First-principles data

3C-SiC(001)-2×1:H, reaction Cl(g) + H* → HCl(g) (abstraction by a radical) at a surface Si atom, 1.52 nm² supercell by r2SCAN+rVV10 (remark: an electron probably moves on adsorption; the surface has already gained unpaired spins) → zero-point correction to E_ads before reaction 0.03 eV
monoclinic HfO2(-111) ALD starting surface with 2.3 terminal hydroxyls and 2.3 bridging hydroxyls (OH) per nm², reaction O-H* + Cu(hfac)(vtms) → O-Cu(vtms)* + Hhfac (first ligand exchange; vtms = vinyltrimethylsilane), 1.31 nm² supercell by r2SCAN+rVV10 (remark: a bond of the adsorbed molecule has already changed; other bonds change too) → zero-point correction to E_ads before reaction 0.04 eV